DFT results

Compound	Symmetry	Case	Theory	Heat of solution of O on C's site [eV]	Heat of solution of O on C's site at saturation [eV]	Change of volume by one atom of O on C's site [Å³]
CGaTi2 MAX phase	-	dilute O solute	DFT-r2SCAN	-5.57	-0.25	-3.8
C2SiV3	No. 194	dilute O solute	DFT-r2SCAN	-2.57	1.82	4.4
TiMoC2	R-3m	dilute O solute	DFT-r2SCAN	-4.07	0.15	2.8
rock-salt CTa	-	dilute O solute	DFT-r2SCAN	-2.93	0.99	1.1
C2NbTi2	No. 15	dilute O solute	DFT-r2SCAN	-5.06	0.55	-1.9
C4Ti3V	No. 65	dilute O solute	DFT-r2SCAN	-4.23	0.12	0.9
AlCZr2 MAX phase	-	dilute O solute	DFT-r2SCAN	-5.42	0.37	-5.1
Al2C3Hf5	No. 166	dilute O solute	DFT-r2SCAN	-5.12	0.52	-3.7
AlC2Zr4	No. 63	dilute O solute	DFT-r2SCAN	-5.92	-0.13	-3.2
C4Nb5Ta	No. 12	dilute O solute	DFT-r2SCAN	-3.58	0.59	-0.7
C2HfZr3	No. 164	dilute O solute	DFT-r2SCAN	-5.87	0.21	-4.0